Computed values

Pb2TeBr2 (space group R-3m) (on the lattice of Pb2SeBr2) was studied in rVV10 (remark: without LO-TO splitting), where its highest zone-center phonon frequency equals 143 cm⁻¹.

Within PET-MAD-S 1.6 (machine-learned potential), Ga2InNSb2 (space group Imm2) is found to have a formation energy of -0.1 eV per atom.

Within DFT (r2SCAN), BaYNi2Si2 (space group P4mm) (remark: doubtful: it relaxed to a cell whose proportions differ from the given one's by over 8%) is found to have a density of states within about 0.2 eV of the Fermi level of 0.739 states/eV per atom, a shear modulus (Hill average) of 23.35 GPa, a Young's modulus (Hill average) of 56.22 GPa, an elastic constant C11 of 120.3 GPa, an elastic constant C12 of 16.27 GPa and an elastic constant C13 of 22.52 GPa.

CaLa2TiO6 (space group C2/m) was studied in vdW-DF2 (remark: doubtful: it includes the strain energy of another functional's geometry), where its formation energy equals -3.7 eV per atom.

SnGeAs2 (space group I-42d) was studied in AM05, where its density of states within about 0.4 eV of the Fermi level equals 0.341 states/eV per atom.

Hf2SnPtSe8 (space group P3m1) was studied in hybrid DFT (HSE06), where its calculated band gap equals 0.7 eV.

Within PBEsol+DMFT, Mo4InB2P (space group P-6m2) is found to have a largest lasting moment of a d shell in the paramagnet of 0.102 μB, a largest instantaneous moment of a d shell of 1.738 μB and a mass enhancement of the quasiparticles of 1.096.

SiP (space group R3m) was studied in MACE-MPA-0+D3(BJ) (machine-learned potential), where its formation energy equals -0.2 eV per atom. Experiment gives SiP (Cmc21) a formation enthalpy of -62 kJ/mol (298 K, relative to white phosphorus).